1. clean Si(001) 2×1, reaction SiH3CH3(g) → SiH2CH3* + H* (dissociative adsorption) at facing atoms of two dimer rows (bare Si and bare Si), surface cell area 2.36 nm²: r2SCAN+rVV10 (remark: a state with two lone dangling bonds may have a lower, spin-polarized form) zero-point energy correction to the reaction energy from the separated reactants to the product 0.04 eV
2. aqueous-phase [WO2F3(H2O)]−, dist. oct., spin mult. 1: ωB97M-V/SMD//B3LYP-D4 with no outer waters net atomic charge of tungsten from intrinsic atomic orbitals 2.17 e, mean q_IAO per F ligand -0.60 e, net IAO charge on the coordinated water molecule 0.13 e, IAO atomic charge averaged over the oxo O atoms -0.75 e, IAO charge on the most positive H 0.435 e
3. amorphous mixed oxide of indium, gallium and zinc in the atomic proportions 1:3:2, O atom (bonded to 1 Ga and 2 Zn; 3.97 Å from the defect) at interstitial H (charge -1; as a hydroxyl; nearest metals Ga at 2.5 Å, Zn at 2.5 Å, Ga at 2.6 Å, In at 3.0 Å and Zn at 3.4 Å): LAK on r2SCAN geometries (remark: such values missed their lab check; a learned potential made the glass; metals trap two of the electrons, and in HSE06 such forms are almost never as stable as charge +1) NQCC C_Q for ¹⁷O 5.04 MHz
4. gas-phase dissociative electron attachment e⁻ + CuCp(C2Me2) → Cu(C2Me2) + Cp⁻, C2Me2: 2-butyne: ωB97M-V//ωB97X-D3(BJ) (remark: not checked against measurements) reaction threshold energy from thermochemistry at 0 K 1.75 eV
5. gas-phase dissociative ionization e⁻ + SnMeI2 → SnI2 + CH3⁺ + 2 e⁻: PBE0-D3(BJ)//ωB97X-D3(BJ) (remark: not checked against measurements) reaction threshold energy from thermochemistry at 0 K 11.11 eV
6. normal-density SiO2 continuous random network generated by bond switching, one N2 molecule, static geometry at the minimum-energy site of one simulation cell, centre 3.13 Å from the closest atom of the guest-free glass, closest contact N···O = 3.05 Å: r2SCAN+rVV10 (remark: the glass is a bond-switching model) highest harmonic normal-mode frequency of the gas species with the glass network fixed 2490 cm-1, 2nd highest harmonic frequency of the guest (host atoms fixed) 110 cm-1, 3rd highest harmonic frequency from the guest-only partial Hessian 100 cm-1, 4th highest guest harmonic frequency in the frozen-host approximation 70 cm-1, 5th highest guest harmonic frequency in the frozen-host approximation 60 cm-1, 6th highest guest harmonic frequency in the frozen-host approximation 50 cm-1
7. initially bare wurtzite ZnO(10-10) after replacing 6.0 O per nm² by 2 Cl apiece, surface unit cell of 1.34 nm²: r2SCAN+rVV10 HOMO level of the slab's upper half relative to vacuum -7.51 eV, conduction band minimum of the slab's upper half relative to vacuum -4.65 eV
8. [Pb(H3SiO4)(H2O)3]+ in aqueous media, seesaw, singlet, ligand bound by 1 O, protonated at O ×3; ligand, in any protonation state: silicate: ωB97M-V/SMD//B3LYP-D4 with 12 explicit outer waters combined IAO charge of all outer-sphere H2O molecules 0.24 e
9. adsorbed CH3NC(CH3)NCH2 on Rh(111): r2SCAN+rVV10//rev-vdW-DF2 (remark: the same calculation in rev-vdW-DF2 missed its lab check; the slab's lower magnetic state isn't used) ΔE_ads (negative for stable adsorption) -3.44 eV, formation energy referenced to gas-phase CH4, NH3 and H2 3.48 eV
10. monoclinic (P21/c) HfO2 supercell with 6.25 Sr atoms per 100 cation sites and 3.12 compensating vacancies per 100 O sites, with the dopants filling consecutive cation planes stacked along [001] of the polar phase, Hf30Sr2O62 supercell, cell shape and volume relaxed to zero stress: LDA (remark: not checked against measurements) mean high-frequency relative permittivity 4.87
11. wurtzite-type AlN with magnesium substituted on 12.5% and zirconium on 12.5% of the cation sites, unstressed, one Al36Mg6Zr6N48 SQS, uniform polarity inversion across the flat-layer hexagonal state: HSE06 on r2SCAN+rVV10 geometries (remark: not checked against measurements) switching barrier Eb 117.6 meV per formula unit
12. gaseous AlCl2(NEtMe)⁺, doublet, cation of: dichloro(ethylmethylamido)aluminium: ωB97X-D3(BJ) zero-point energy EZP 3.071 eV